Calculated properties

Task: estimate the DFT-r2SCAN result for the (013) surface of KAlAs4 in Pnma.
Answer: surface energy per unit area 0.6 J m⁻²

Q: What does DFT-r2SCAN give for the (213) face of wulfenite (PbMoO4) in #88?
A: The surface energy per unit area is 0.3 J m⁻².

Q: What does DFT-r2SCAN give for the (10-10) face of SnGe2 in #164?
A: The surface energy per unit area is 0.9 J m⁻².

Task: estimate the r2SCAN+rVV10 result for the (021) face of Nb4Pt4In3Ga in #25.
Answer: surface energy per unit area 1.7 J m⁻²

Q: What does DFT-r2SCAN give for the (001) face of Cs12Ag6Bi5AuCl36 in #12?
A: The surface energy per unit area is 0.2 J m⁻².

Task: estimate the DFT-r2SCAN result for the (111) face of Ni3Nb7O20 in #65 (remark: perhaps lowered by a distortion).
Answer: surface energy per unit area 1.1 J m⁻²

Task: estimate the DFT-r2SCAN result for the (100) face of KBa15Sr7GdAs16 in #1.
Answer: surface energy per unit area 0.4 J m⁻²

Q: What does DFT-r2SCAN give for the (01-18) face of AgTcO3 in #167?
A: The surface energy per unit area is 0.7 J m⁻².

Q: What does r2SCAN+rVV10 give for the (01-15) face of Y2MgO2Se2 in #166?
A: The surface energy per unit area is 0.7 J m⁻².

Q: What does r2SCAN+rVV10 give for the (110) face of Y2Pd2O7 in #227?
A: The surface energy per unit area is 2.5 J m⁻².

Task: estimate the r2SCAN+rVV10 result for the (0001) face of CoAlTe3 in #160 (no spin) (remark: may be polar).
Answer: surface energy per unit area 0.2 J m⁻²

Task: estimate the DFT-r2SCAN result for the (10-1) surface of Ti10O19 in C2/m.
Answer: surface energy per unit area 0.7 J m⁻²

Task: estimate the DFT-r2SCAN result for the (11-1) face of Lu2WO6 in #13.
Answer: surface energy per unit area 1.2 J m⁻²

Task: estimate the r2SCAN+rVV10 result for the (0001) surface of Ta3NbS6 in P6322 (remark: may be polar).
Answer: surface energy per unit area 1.5 J m⁻²

Task: estimate the DFT-r2SCAN result for the (210) face of Hg4BeSe5 in #82.
Answer: surface energy per unit area 0.2 J m⁻²

Q: What does DFT-r2SCAN give for the (110) face of FeRuIrGe in #216?
A: The surface energy per unit area is 1.7 J m⁻².

Q: What does DFT-r2SCAN give for the (041) face of YPdIn2 in #63?
A: The surface energy per unit area is 1.1 J m⁻².

Q: What does r2SCAN+rVV10 give for the (100) surface of Li3In3SiTe4Se4 in P2?
A: The surface energy per unit area is 0.6 J m⁻².

Q: What does DFT-r2SCAN give for the (010) face of CuGe12Si16P3 in #1?
A: The surface energy per unit area is 1.2 J m⁻².

Task: estimate the DFT-r2SCAN result for the (110) surface of Mg3HgS4 in P-43m.
Answer: surface energy per unit area 0.6 J m⁻²

Task: estimate the DFT-r2SCAN result for the (112) surface of Bi8In3IrTa3SbO28 in P1.
Answer: surface energy per unit area 0.8 J m⁻²

Q: What does DFT-r2SCAN give for the (0001) face of RbHf5N6 in #194?
A: The surface energy per unit area is 0.2 J m⁻².

Q: What does DFT-r2SCAN give for the (100) surface of Nb3Sn in P4/mmm?
A: The surface energy per unit area is 1.3 J m⁻².

Task: estimate the r2SCAN+rVV10 result for the (112) face of Ac2MgTiS6 in #14.
Answer: surface energy per unit area 0.8 J m⁻²

Task: estimate the DFT-r2SCAN result for the (112) face of V3Re4Al in #139.
Answer: surface energy per unit area 3.4 J m⁻²

Task: estimate the r2SCAN+D4 result for the (0001) face of Hf2N3H2 in #166.
Answer: surface energy per unit area 0.2 J m⁻²

Q: What does DFT-r2SCAN give for the (100) face of C15 CuBe2?
A: The surface energy per unit area is 2.7 J m⁻².

Q: What does DFT-r2SCAN give for the (701) face of Cu5Sb4Te5 in #44?
A: The surface energy per unit area is 0.4 J m⁻².

Task: estimate the DFT-r2SCAN result for the (100) face of Cu3TaSe2S2 in #216.
Answer: surface energy per unit area 0.5 J m⁻²

Q: What does r2SCAN+rVV10 give for the (102) surface of Ir2Te3Se3 in P21?
A: The surface energy per unit area is 0.7 J m⁻².

Task: estimate the DFT-r2SCAN result for the (100) face of ZrCoGaAl4 in #123 (no spin).
Answer: surface energy per unit area 1.7 J m⁻²

Task: estimate the DFT-r2SCAN result for the (10-1) face of Y12AuNb3O28 in #3 (remark: may be polar).
Answer: surface energy per unit area 1.0 J m⁻²